Calculated properties

PBEsol on HSE06 geometries gives C on N's site next to O on N's site in wurtzite AlN (P63mc) (charge -1, spin 1/2, about Cs symmetry, nucleus: Al with 4 N at 1.86 to 1.91 Å, 3.11 Å from the atom with the most spin, mean of 2 alike) (remark: this charge is never the stable one; the isotropic part lacks core polarization) a ²⁷Al isotropic hyperfine coupling constant of 31.2 MHz and a ²⁷Al anisotropic hyperfine constant b (A∥ = a + 2b) of 1.28 MHz.